Computed values

## CHF3 on the siloxane-terminated α-quartz SiO2(0001) surface, molecular adsorption, coverage 0.70 nm⁻²
r²SCAN+rVV10 results
deformation energy of the surface: 0.00 eV
deformation energy of the adsorbate: 0.00 eV
interaction energy of the deformed adsorbate and surface: -0.26 eV
nonlocal dispersion term of the adsorption energy: -0.14 eV
zero-point energy change on adsorption: 0.02 eV
highest harmonic wavenumber of the adsorbate: 3149 cm-1